r2SCAN meta-GGA gives laurite (RuS₂) a formation enthalpy of -0.71 eV/atom. In experiments on it, the formation enthalpy is -47 kcal/mol, or -0.679 eV/atom (298 K).